We ran HSE06 on r²SCAN geometries on an O atom (bonded to 2 In, 1 Ga and 1 Zn; 3.70 Å from the defect) at interstitial H (charge +1; as a hydroxyl; nearest metals Ga at 2.3 Å, In at 2.5 Å, In at 2.8 Å, In at 3.1 Å and Zn at 3.2 Å) in a-InGaZnO4 obtained at a quenching rate of 3 K ps⁻¹ (remark: such values missed their lab check; a learned potential made the glass) and found that its quadrupole coupling C_Q of ¹⁷O is -3.86 MHz.